According to HSE06, neutral antisite Ir on the Rh sublattice (IrRh) in IrRh (Pmmn, No. 59) (32-atom cell) has a density of states within about 0.4 eV of the Fermi level of 0.815 states/eV per atom.
According to r2SCAN+D3(BJ), Sc5Ge3 (P63/mcm) has a density of states within about 0.4 eV of the Fermi level of 0.565 states/eV per atom.
According to MS-B86bl, an Al-on-Zn substitution (AlZn) in Au7Zn (Fm-3m, No. 225) (1 in 4) has a density of states within about 0.4 eV of the Fermi level of 0.313 states/eV per atom.
At the r²SCAN level, Ni2Cu2In3 (Fmm2) shows a density of states within about 0.4 eV of the Fermi level of 0.382 states/eV per atom.